Computed values

Q: What does ωB97M-V//ωB97X-D3(BJ) give for the gas-phase ion-pair formation e⁻ + MgCp(OtBu) → Mg(OtBu)⁺ (rearranged) + Cp⁻ + e⁻ (remark: not checked against measurements)?
A: The thermochemical onset at 0 K is 8.79 eV.

Task: estimate the CCSD(T)//ωB97X-D3(BJ) result for the gas-phase ion-pair formation e⁻ + ScPhCl2 → ScCl2⁺ + Ph⁻ + e⁻ (remark: not checked against measurements).
Answer: thermochemical onset at 0 K 9.70 eV

Task: estimate the PBE0-D3(BJ)//ωB97X-D3(BJ) result for the gas-phase dissociative electron attachment e⁻ + ScCl2(NHtBu) → ScCl(NHtBu)⁻ (rearranged) + Cl (remark: not checked against measurements).
Answer: thermochemical onset at 0 K 4.42 eV

Q: What does CCSD(T)//ωB97X-D3(BJ) give for the WOCl₃(AsH₃) + Cl⁺ + 2e⁻ channel in the electron ionization of gas-phase WOCl₄(AsH₃) (remark: not checked against measurements; some of this molecule's thresholds have a large triples correction)?
A: The thermochemical onset at 0 K is 15.40 eV.

Task: estimate the B2GP-PLYP-D3(BJ)//ωB97X-D3(BJ) result for the gas-phase channel e⁻ + Fe(CO)₃·C5H5N → Fe(CO)₃⁺ + C5H5N + 2 e⁻ (py: pyridine) (remark: not checked against measurements; spin-contaminated).
Answer: thermochemical onset at 0 K 8.33 eV

Task: estimate the ωB97M-V//ωB97X-D3(BJ) result for the gas-phase dissociative ionization e⁻ + Co(acac)(C4H6) → Co(C4H6)⁺ + acac + 2 e⁻ (acac: acetylacetonato, ligand: butadiene) (remark: not checked against measurements; spin-contaminated).
Answer: thermochemical onset at 0 K 10.57 eV

Q: What does CCSD(T)//ωB97X-D3(BJ) give for the gas-phase dissociative ionization e⁻ + RhCp(OH2) → Rh(OH2) + Cp⁺ + 2 e⁻ (remark: not checked against measurements; a ground state's spin is unsure)?
A: The thermochemical onset at 0 K is 12.07 eV.

Q: What does B2GP-PLYP-D3(BJ)//ωB97X-D3(BJ) give for the gas-phase dissociative ionization e⁻ + Zr(NMe2)(OH)2 → Zr(OH)2 + NMe2⁺ (rearranged) + 2 e⁻ (remark: not checked against measurements; a ground state's spin is unsure)?
A: The thermochemical onset at 0 K is 9.87 eV.